Simulation summary

Q: What does PBEsol+D3(BJ) give for MgO (Fm-3m) ([001], [110] shear strain component = +1.5%)?
A: The total energy per atom referenced to zero strain is 1.274 meV/atom and the shearing stress (τ) is 2.271 GPa.

Q: What does PET-OMat-S (machine-learned potential) give for hawleyite (CdS) (+0.8% [111] uniaxial strain)?
A: The total energy per atom referenced to zero strain is 0.369 meV/atom and the uniaxial stress (tension positive) is 0.555 GPa.

Q: What does rigid-ion Morse (force field) give for ilmenite-type ZnSnO3 (R-3) (under uniaxial strain of +3.6% in the [0001] direction, other dimensions fixed)?
A: The total energy per atom referenced to zero strain is 9.562 meV/atom and the uniaxial stress (tension positive) is 7.118 GPa.

Q: What does BEEF-vdW give for NaGaAs (C2/m) (-1% biaxial strain in the (001) plane)?
A: The total energy per atom referenced to zero strain is 1.209 meV/atom and the average in-plane normal stress (+ tensile, − compressive) is -0.698 GPa.

Q: What does SevenNet-0+D3(BJ) (machine-learned potential) give for alpha-Zn2V2O7 (-1.5% [001] uniaxial strain)?
A: The total energy per atom referenced to zero strain is 0.866 meV/atom and the uniaxial stress (tension positive) is -1.352 GPa.

Q: What does r2SCAN+D3(BJ) give for AgAlO2 (P6_3/mmc) (+0.75% biaxial strain parallel to (11-20))?
A: The total energy per atom referenced to zero strain is 1.705 meV/atom and the average in-plane normal stress (+ tensile, − compressive) is 3.300 GPa.

Task: estimate the r2SCAN result for Ca2HgF6 (Immm) (-2.4% biaxial strain parallel to (001)).
Answer: total energy per atom referenced to zero strain 7.237 meV/atom and average in-plane normal stress (+ tensile, − compressive) -3.641 GPa

Q: What does r2SCAN give for Cs2CdS2 (Ibam) (-0.8% biaxial strain in the (010) plane)?
A: The total energy per atom referenced to zero strain is 0.588 meV/atom and the average in-plane normal stress (+ tensile, − compressive) is -0.339 GPa.

Q: What does TM give for CdGaAlSSe3 (P1) (-2% biaxial strain parallel to (001)) (remark: doubtful: the cell isn't fully relaxed)?
A: The total energy per atom referenced to zero strain is 3.068 meV/atom and the average in-plane normal stress (+ tensile, − compressive) is -0.967 GPa.

Task: estimate the AM05 result for SrMg2N2 (P-3m1) (+2% biaxial strain in the (0001) plane).
Answer: total energy per atom referenced to zero strain 7.066 meV/atom and average in-plane normal stress (+ tensile, − compressive) 3.944 GPa

Task: estimate the PBEsol result for LaTe2 (C2/m) (+1.5% [100] uniaxial strain).
Answer: total energy per atom referenced to zero strain 0.263 meV/atom and uniaxial stress (tension positive) 0.158 GPa

Q: What does r2SCAN give for ceria (CeO2) (Fm-3m) (+3% shear strain between [001] and [110])?
A: The total energy per atom referenced to zero strain is 2.082 meV/atom and the shearing stress (τ) is 1.658 GPa.

Q: What does r2SCAN+rVV10 give for Cu2CrS4 (P-42m) (+2% biaxial strain parallel to (001), zero out-of-plane strain)?
A: The total energy per atom referenced to zero strain is 6.468 meV/atom and the average in-plane normal stress (+ tensile, − compressive) is 2.499 GPa.

Task: estimate the MACE-MPA-0 (machine-learned potential) result for Ag2HgSnS4 (I-42m) (+0.5% uniaxial strain along [001]).
Answer: total energy per atom referenced to zero strain 0.043 meV/atom and uniaxial stress (tension positive) 0.113 GPa

Task: estimate the r2SCAN result for brownmillerite Sr2In2O5 (+1.2% biaxial strain parallel to (100)).
Answer: total energy per atom referenced to zero strain 2.277 meV/atom and average in-plane normal stress (+ tensile, − compressive) 1.933 GPa

Task: estimate the PET-OMAD-S (machine-learned potential) result for Sc5Al2N7 (R-3m) (+1.5% biaxial strain parallel to (0001)).
Answer: total energy per atom referenced to zero strain 7.142 meV/atom and average in-plane normal stress (+ tensile, − compressive) 7.128 GPa